Simulation summary

r²SCAN run on Ba6SrO7 (space group R-3) finished: crystallographic density Dx = 5.87 g/cm³, formation energy with respect to competing phases = 10 meV atom⁻¹, E_coh per atom = 5.20 eV per atom
r²SCAN run on W2N3 (space group P-31m) finished: crystallographic density Dx = 11.99 g/cm³, E_coh per atom = 6.22 eV per atom, Fermi-level density of states = 0.266 per eV per atom
r²SCAN run on AuAl (space group P4/nmm) finished: crystallographic density Dx = 11.09 g/cm³, E_coh per atom = 3.89 eV per atom, Fermi-level density of states = 0.26 per eV per atom [experimental value: AuAl (monoclinic B31, P21/m): density = 10.7 g/cm³]
r²SCAN+rVV10 run on CsNi9In2Sn5 (space group P-6m2) finished: crystallographic density Dx = 7.54 g/cm³, formation energy with respect to competing phases = 78 meV atom⁻¹, E_coh per atom = 4.15 eV per atom, Fermi-level density of states = 0.73 per eV per atom
r²SCAN run on Mg3Ni4ScTi8O24 (space group R-3) finished: crystallographic density Dx = 4.54 g/cm³, formation energy with respect to competing phases = 24 meV atom⁻¹, E_coh per atom = 6.23 eV per atom, Fermi-level density of states = 0.29 per eV per atom
r²SCAN+rVV10 run on BaLaH3O (space group P4/nmm) finished: crystallographic density Dx = 4.56 g/cm³, formation energy with respect to competing phases = 57 meV atom⁻¹, E_coh per atom = 4.22 eV per atom
r²SCAN+U run on GdZn7Ni12O31N (space group P1) finished: crystallographic density Dx = 5.86 g/cm³, formation energy with respect to competing phases = 207 meV atom⁻¹
r²SCAN run on Hg2Au2O7 (space group Fd-3m) finished: crystallographic density Dx = 10.87 g/cm³, E_coh per atom = 2.61 eV per atom
r²SCAN run on Ba4Sn2RuO10 (space group I4/mmm) finished: crystallographic density Dx = 6.96 g/cm³, formation energy with respect to competing phases = 26 meV atom⁻¹, E_coh per atom = 5.28 eV per atom, Fermi-level density of states = 0.13 per eV per atom
r²SCAN+U run on FeTi4Sn3O16 (space group C2/m) finished: crystallographic density Dx = 5.38 g/cm³
r²SCAN run on Ba3TiO5 (space group P4/ncc) finished: crystallographic density Dx = 5.57 g/cm³, formation energy with respect to competing phases = -11 meV atom⁻¹, E_coh per atom = 5.95 eV per atom
r²SCAN+U run on Y7Cu16TaO32 (space group C2) finished: crystallographic density Dx = 6.45 g/cm³, formation energy with respect to competing phases = 22 meV atom⁻¹
r²SCAN run on CsSc19C14 (space group I4/m) finished: crystallographic density Dx = 3.55 g/cm³, formation energy with respect to competing phases = 88 meV atom⁻¹, E_coh per atom = 5.94 eV per atom, Fermi-level density of states = 0.04 per eV per atom
r²SCAN+U run on CeBi8Fe7(BO3)16 (space group P-1) finished: crystallographic density Dx = 5.88 g/cm³, Fermi-level density of states = 0.135 per eV per atom
GGA-PBEsol run on CaY3CuAu3Si4 (space group P63/mmc) finished: crystallographic density Dx = 7.52 g/cm³, formation energy with respect to competing phases = 28 meV atom⁻¹, Fermi-level density of states = 0.28 per eV per atom
LDA run on LiSi2N3 (space group Cmc21) finished: crystallographic density Dx = 3.07 g/cm³
r²SCAN+rVV10 run on ordered Cs0.5Rb0.5Hf2Zr2N5 (space group Pmma) finished: crystallographic density Dx = 8.70 g/cm³, formation energy with respect to competing phases = 102 meV atom⁻¹, E_coh per atom = 6.69 eV per atom, Fermi-level density of states = 0.17 per eV per atom
r²SCAN run on FeCo2Si3 (space group P212121) finished: crystallographic density Dx = 6.64 g/cm³, formation energy with respect to competing phases = 8 meV atom⁻¹, E_coh per atom = 5.10 eV per atom, Fermi-level density of states = 0.21 per eV per atom
HSEsol run on Ta4C3N (space group Pm-3m) finished: crystallographic density Dx = 14.99 g/cm³, formation energy with respect to competing phases = 80 meV atom⁻¹
r²SCAN+rVV10 run on YSc3C3 (space group P2221) finished: crystallographic density Dx = 4.26 g/cm³, E_coh per atom = 6.30 eV per atom
r²SCAN run on KNbO2 (space group Cm) finished: crystallographic density Dx = 5.17 g/cm³, formation energy with respect to competing phases = 130 meV atom⁻¹, E_coh per atom = 5.46 eV per atom
r²SCAN run on CsBiO3 (space group P63/mmc) finished: crystallographic density Dx = 5.91 g/cm³, formation energy with respect to competing phases = 110 meV atom⁻¹, E_coh per atom = 3.43 eV per atom
r²SCAN run on TaNiAl (space group Cmcm) finished: crystallographic density Dx = 10.66 g/cm³, formation energy with respect to competing phases = -1 meV atom⁻¹, E_coh per atom = 5.89 eV per atom, Fermi-level density of states = 0.48 per eV per atom
r²SCAN run on PbO2 (space group P2/m) finished: crystallographic density Dx = 8.43 g/cm³, formation energy with respect to competing phases = 88 meV atom⁻¹, E_coh per atom = 3.71 eV per atom, Fermi-level density of states = 0.04 per eV per atom [experimental value: PbO2 (P42/mnm): cohesive energy = 3.34 eV per atom (heats of formation); PbO2 (phase not stated): density = 9375 kg/m³ (tetragonal)]